| Compound | Space group | System | expt. | Method | Remark | Result |
|---|---|---|---|---|---|---|
| PtSSe₃Sn | No. 6 | ultrathin sheet, 2 layers | - | PBE+D3(BJ) | doubtful | average electron effective mass 1.07 m₀ |
| TiCrCl6 | C2 | sheet, 2 layers | - | rev-vdW-DF2 | - | maximum local spin moment 2.988 Bohr magnetons |
| MoSi₆W₂ | No. 21 | (001) surface, 6.6 Å film | - | DFT (PBE) | - | work function 4.29 eV |
| GeSi2 | Imm2 | (010) surface, 11.8 Å film, hydrogen-capped | - | HSE06@PBE | - | computed electronic band gap 1.57 eV |
| SnGe2 | P-3m1 | (11-20) surface, 6.4 Å film, hydrogen-capped | - | DFT-LDA | - | valence band maximum below the vacuum level 4.52 eV |
| AgPbY | No. 189 | (101̄0) surface, 6.5 Å film | - | DFT-LDA | doubtful | near-Fermi-level density of states (DOS, window half-width ≈ 0.2 eV) 0.346 states/eV per atom |
| HfSSe | No. 156 | ultrathin sheet, 3 layers | - | PET-MAD-S 1.6+D3(BJ) (machine-learned potential) | - | cleaving energy 0.35 J m-2 |
| 2H-S₂Sn | No. 164 | ultrathin sheet, 1 layer | S2Sn (P-3m1): ionisation energy = 6.44 eV (single crystal, 300 K, slight surface contamination, possible band bending, XPS) | rev-vdW-DF2 | - | valence band maximum below the vacuum level 6.92 eV |
| Sc2Ge2S5 | P-3m1 | - | - | DFT-LDA | without LO-TO splitting | maximum zone-center phonon frequency (no LO-TO splitting) 363 cm^-1 |
| CNTaTi | No. 123 | neutral vacant Ti site, 32-atom cell | - | DFT (PBE) | - | near-Fermi-level density of states (DOS, window half-width ≈ 0.4 eV) 0.336 states/eV per atom |
| AlBa₂NbO₆ | No. 123 | - | - | MACE-MPA-0 (machine-learned potential) | - | average volume per atom 13.4 A^3/atom |
| low cristobalite (O₂Si) | - | (100) surface, 7.6 Å film | O2Si (amorphous): electron affinity = 0.9 eV (300 K, approximate) | PBE+D3 | - | electron affinity (EA) 2.02 eV |
| O₅Ta₂ | No. 59 | N atom occupying an O lattice site (site 3 of 3), 5% N | undoped O5Ta2 (phase not stated): band gap = 4.0 eV (approximate) | HSE06@PBE | doubtful | computed largest energy gap near the Fermi level 2.430 eV |
| Cd₂SeTe₂Zn | No. 156 | (112̄0) surface, 6.6 Å film | - | HSE06@PBE | - | electron affinity (EA) 3.56 eV |
| Lu₂Zn₁₇ | No. 166 | Al atom occupying a Zn lattice site (10-fold site), 1 in 34 | - | DFT (PBEsol) | - | a-axis lattice constant 8.751 angstrom; lattice parameter c 12.88 angstrom; average nearest-neighbor distance at the 10-coordinate dopant site 2.592 angstrom; change in average atomic volume 0.350 % |
| Be5O4S | R3m | neutral Be vacancy (site 1 of 5), 40-atom cell, from the pure elements | - | DFT (PBEsol) | - | E_form 3.68 eV |